DFT results

Sr2Pd2Ga (Fdd2), (100) surface, 5.1 Å film
functional: DFT (PBEsol)
avg. NN distance r_NN: 2.687 Å
film thickness t from the outermost nuclear positions: 4.400 Å
shortest interatomic contact: 2.441 Å

tetragonal Ti2TaBi(110) surface (P4/mmm), 7.4 Å film
functional: PET-OMAD-S (machine-learned potential)
surface energy: 1.31 J/m²